Calculated properties

* a 4-atom Ru cluster on α-cristobalite SiO2(101) with 2.4 OSiMe3 and 2.4 OH per nm², lowest heaped or upright form: r2SCAN+rVV10 (remark: may include a change of the surface itself; an atom lies within the surface) shortest Ru-Ru distance in the cluster 2.23 Å, d_min to surface H 1.97 Å, overall charge state of the cluster from Bader charge analysis 0.21 e, net Hirshfeld spin moment of the cluster 0.1 μ_B, E_adh (vs. isolated cluster at its as-adsorbed geometry, positive if bound) 2.18 eV
* Ru cluster of 6 atoms on β-Si3N4(10-10) carrying 4.5 NH2/nm² and 4.5 NH/nm², lowest-energy flat-lying configuration: r2SCAN+rVV10 (remark: the flat form isn't level) shortest Ru-Ru distance in the cluster 2.22 Å, d_min to surface H 2.10 Å, overall charge state of the cluster from Bader charge analysis 0.11 e, net Hirshfeld spin moment of the cluster 1.9 μ_B, E_adh (vs. isolated cluster at its as-adsorbed geometry, positive if bound) 4.54 eV